Simulation summary

GGA-PBEsol run on LuNi2B2C (I4/mmm, no. 139), (100) surface plane, 6.9 Å film finished: average nearest-neighbor distance = 1.814 Å, separation of the film's two opposite outermost atomic planes = 5.369 Å, shortest interatomic distance = 1.456 Å
PBE+D3(BJ) run on ZrSe3 (P21/m), sheet, 1 layer finished: electron affinity = 4.91 eV
MACE-MPA-0 (machine-learned potential) run on ZrMoN2 (zirconium molybdenum nitride) (P-6m2, no. 187) (remark: doubtful: it relaxed to a cell whose proportions differ from the given one's by over 8%; without LO-TO splitting) finished: maximum zone-center phonon frequency (no LO-TO splitting) = 461 cm⁻¹
GGA-PBEsol run on chalcopyrite CuTlSe2, (110) surface plane, 4.1 Å film finished: electron affinity = 4.65 eV